DFT results

## BN (F-43m), S on N's site next to a vacancy of N, charge +1, spin 1/2, about Cs symmetry, nucleus: B with 2 N at 1.55 Å, 1 S at 1.87 Å and 1 B at 2.00 Å, 2.66 Å from the atom with the most spin
DD-PBE0 on HSE06 geometries results
remark: a lower, rearranged state exists
a<sub>iso</sub>(¹¹B): 128 MHz
¹¹B anisotropic hyperfine constant b (A∥ = a + 2b): 10.9 MHz
boron-11 quadrupole coupling constant (QCC): 1.53 MHz
∫(ρ↑ − ρ↓) dV over the atom's Voronoi cell: 0.125 electrons